DFT results

Tl₃Fe₂Mo₂O₁₃ (Cm, monoclinic) by r²SCAN+U => formation energy -1.36 eV/atom
MnFeSiN₃ (Cc, monoclinic) by r2SCAN => density 4.68 g/cm³, cohesive energy 5.21 eV/atom
GaSbCl₆ (Cc, monoclinic) by r²SCAN+rVV10 => magnetic moment 0.00 μB/atom
NaCu₂InI₆ (C2, monoclinic) by HSE06 => theoretical band gap 1.61 eV
AcTiO₃ (Pm-3m, cubic), double counting: following, kelvin: 600 by PBEsol+DMFT at 600 K, paramagnetic => paramagnet's gap by DMFT 0.0 eV, mass enhancement by DMFT 1.7, electronic heat capacity coefficient γ by DMFT, per formula unit 8.0 mJ/(mol K²), paramagnet's largest lasting local moment along one axis by DMFT 0.3 μB, largest instantaneous local moment along one axis by DMFT 1.35 μB
Mn5Co3Si2 (I41md) by r²SCAN+rVV10 => largest atomic moment 3.36 μB, magnetisation 0.00 T, size of the spin polarisation at Fermi level 0.0 %
Gd2Mg2CuAg3 (Pn-3m) by PBE => bulk modulus 62 GPa
MgNi₁₁ (C2/m, monoclinic) by r2SCAN => formation energy 0.01 eV/atom